DFT results

PBE gives TiSi (space group Cmmm) a volume of 14.7 Å3/atom. PET-OMat-S+D3(BJ) (machine-learned potential) predicts that GeSi2O6 (space group C222) has a volume of 14.7 Å3/atom. RPBE predicts that B1 zinc oxide (+0.8% isotropic strain within the (001) plane) has a calculated minimum direct energy gap of 2.399 eV. Experimentally, unstrained ZnO (P63mc) has a band gap of 3.4 eV (0 K). PBEsol gives ordered AlAs0.5Sb0.5 (space group P-4m2) an average electron effective mass of 0.13 m_e. MACE-MPA-0 (machine-learned potential) predicts that intermetallic TiMoCo2Al4 (space group Pmm2) has a bulk modulus of 149 GPa. LDA gives intermetallic Ru3Al (space group Fm-3m) (same cell size and shape as Cu3Al) a calculated electronic band gap of 0.00 eV. r2SCAN predicts that lithium bismuth vanadium oxide (LiBiVO4) (space group Imma) has a maximum atom-resolved spin moment of 1.070 μB. PBE predicts that Cr7Cd2Sn6 (space group P2/m) has an E_f of 0.28 eV per atom. rVV10 predicts that ordered GeS0.5Se0.5 (space group Pmn21) has a volume of 23.7 Å3/atom. HSE06@PBE gives potassium hexabromoselenate (space group Fm-3m) (+2% uniaxial deformation along [110]) a calculated minimum direct energy gap of 2.823 eV. r2SCAN gives tungsten carbide (W6C5) (space group C2/m) (remark: doubtful: it includes the strain energy of another functional's geometry) an E_f of 0.11 eV per atom. r2SCAN+rVV10 gives SbFeO3 (space group R3m) (uniaxial strain ∥ [0001]: +1.5%, transverse dimensions constant) a magnetic moment of 0.00 μB/atom. PBEsol predicts that Pb7S5Te2 (space group C2/m) has an E_f of -0.48 eV per atom. MACE-MPA-0 (machine-learned potential) predicts that CdZnMn4O8 (space group F222) (+1.5% biaxial strain in the (001) plane) (remark: doubtful) has an energy difference ΔE with respect to the unstrained lattice of 2.943 meV atom⁻¹ and a half-trace of the in-plane stress tensor (compression negative) of 2.567 GPa. GFN1-xTB (tight binding) predicts that spinel magnesium gallate (+2% biaxial strain parallel to (001), zero out-of-plane strain) has an energy difference ΔE with respect to the unstrained lattice of 5.726 meV atom⁻¹ and a half-trace of the in-plane stress tensor (compression negative) of 3.965 GPa. PBE gives CuIn5S4Se4 (space group Cmm2) (-3% uniaxial deformation along [010]) (remark: doubtful: the gap is so narrow that the bands may be crossed or inverted) a calculated electronic band gap of 0.11 eV. Experimentally, CuIn5S4Se4 (phase not stated) has a band gap of 1.3 eV (film, spray-pyrolysed).